With LDA, we obtain for AbA CaC AbA CaC AbA-stacked 5-layer WS2 (anion positions in capital letters, lowest atomic plane first) (remark: not checked against measurements) a ΔV (electrostatic potential averaged over atomic sites, layer 2 − layer 1, counted from the bottom) of 90.4 mV, a ΔV (electrostatic potential averaged over atomic sites, layer 3 − layer 2, counted from the bottom) of -76.8 mV, a ΔV (electrostatic potential averaged over atomic sites, layer 4 − layer 3, counted from the bottom) of 76.8 mV and a ΔV (electrostatic potential averaged over atomic sites, layer 5 − layer 4, counted from the bottom) of -90.4 mV.
Calculations on a 4-layer stack of BN in Ab Bc Cb Ac stacking (anion positions in capital letters, lowest atomic plane first) with rev-vdW-DF2 with spin-orbit coupling (remark: not checked against measurements) yield a ΔV (electrostatic potential averaged over atomic sites, layer 2 − layer 1, counted from the bottom) of 160.6 mV, a ΔV (electrostatic potential averaged over atomic sites, layer 3 − layer 2, counted from the bottom) of 0.0 mV and a ΔV (electrostatic potential averaged over atomic sites, layer 4 − layer 3, counted from the bottom) of -160.6 mV.
Calculations on a 4-layer stack of H-MoTe2 in AbA BcB CaC AcA stacking (anion positions in capital letters, lowest atomic plane first) with r2SCAN+rVV10 (remark: not checked against measurements) yield a ΔV (electrostatic potential averaged over atomic sites, layer 2 − layer 1, counted from the bottom) of -44.8 mV, an electron transfer into layer 2 from the underlying layer 1 of 1.44 ×10¹² cm⁻², a ΔV (electrostatic potential averaged over atomic sites, layer 3 − layer 2, counted from the bottom) of -51.2 mV, an electron transfer into layer 3 from the underlying layer 2 of 1.55 ×10¹² cm⁻², a ΔV (electrostatic potential averaged over atomic sites, layer 4 − layer 3, counted from the bottom) of -7.8 mV and an electron transfer into layer 4 from the underlying layer 3 of 0.11 ×10¹² cm⁻².
With rev-vdW-DF2 with spin-orbit coupling, we obtain for a 3-layer WSe2 nanosheet with AbA CaC AbA interlayer registry (anion positions in capital letters, lowest atomic plane first) (remark: not checked against measurements) a ΔV (electrostatic potential averaged over atomic sites, layer 2 − layer 1, counted from the bottom) of 59.7 mV and a ΔV (electrostatic potential averaged over atomic sites, layer 3 − layer 2, counted from the bottom) of -59.7 mV.
Calculations on a 5-layer stack of MoS2 in AbA BcB CaC AcA BaB stacking (sites lettered from the bottom, anions in capitals) with rev-vdW-DF2 (remark: not checked against measurements) yield a ΔV (electrostatic potential averaged over atomic sites, layer 2 − layer 1, counted from the bottom) of -52.8 mV, a ΔV (electrostatic potential averaged over atomic sites, layer 3 − layer 2, counted from the bottom) of -63.1 mV, a ΔV (electrostatic potential averaged over atomic sites, layer 4 − layer 3, counted from the bottom) of -0.1 mV and a ΔV (electrostatic potential averaged over atomic sites, layer 5 − layer 4, counted from the bottom) of 53.0 mV.
Calculations on a 4-layer stack of InSe in AbbA BccB CaaC AbbA stacking (sites lettered from the bottom, anions in capitals) with r2SCAN+rVV10 (remark: not checked against measurements) yield a ΔV (electrostatic potential averaged over atomic sites, layer 2 − layer 1, counted from the bottom) of 13.0 mV, an electron transfer into layer 2 from the underlying layer 1 of 0.19 ×10¹² cm⁻², a ΔV (electrostatic potential averaged over atomic sites, layer 3 − layer 2, counted from the bottom) of -0.5 mV, an electron transfer into layer 3 from the underlying layer 2 of 0.29 ×10¹² cm⁻², a ΔV (electrostatic potential averaged over atomic sites, layer 4 − layer 3, counted from the bottom) of -15.0 mV and an electron transfer into layer 4 from the underlying layer 3 of 0.42 ×10¹² cm⁻².
With LDA, we obtain for 4-layer MoSe2 with AbA BcB CbC BaB stacking (anion positions in capital letters, lowest atomic plane first) (remark: not checked against measurements) a ΔV (electrostatic potential averaged over atomic sites, layer 2 − layer 1, counted from the bottom) of -52.2 mV, a ΔV (electrostatic potential averaged over atomic sites, layer 3 − layer 2, counted from the bottom) of -3.5 mV and a ΔV (electrostatic potential averaged over atomic sites, layer 4 − layer 3, counted from the bottom) of -79.0 mV.
Calculations on a stack of α-In2Se3-type Ga2Se3 (fourfold side down), α-In2Se3-type Ga2Se3 (fourfold side up) and α-In2Se3-type Ga2Se3 (fourfold side up) (bottom to top) in AbBcA BaCcB CbAaC stacking (sites lettered from the bottom, anions in capitals) with HSE06 on r2SCAN+rVV10 geometries (remark: not checked against measurements) yield a ΔV (electrostatic potential averaged over atomic sites, layer 2 − layer 1, counted from the bottom) of 33.3 mV and a ΔV (electrostatic potential averaged over atomic sites, layer 3 − layer 2, counted from the bottom) of 1278.8 mV.